DFT results

rhombohedral YBr₃Cl₆ in R3̄, No. 148 / r²SCAN+rVV10 / cell volume per atom: 31 Å³ per atom